Simulation summary

At the PET-OMat-S (machine-learned potential) level, Cu2CdGeSe2Te2 (space group Fmm2) shows an arithmetic mean of the Voigt and Reuss shear moduli of 19.30 GPa, a Hill Young's modulus EH of 51.30 GPa, a Poisson's ratio from the Hill-averaged bulk and shear moduli of 0.329, a longitudinal sound velocity vl (polycrystalline) of 3.659 km s⁻¹, a vt (polycrystal) of 1.847 km s⁻¹ and an elastic Debye temperature θD of 206.5 K.
At the DFT-HSE06 level, CrAs2 (space group P63/mmc) shows a ΔHf of 0.3 eV/atom.
At the HISS level, RuAl5 (space group P-62m) shows a density of states N(E) averaged over approximately EF ± 0.2 eV of 0.313 states/eV per atom.
At the DFT (LDA) level, ordered Sr1.5Ca0.5Cu (space group P4/mmm) shows a density of states N(E) averaged over approximately EF ± 0.2 eV of 0.905 states/eV per atom.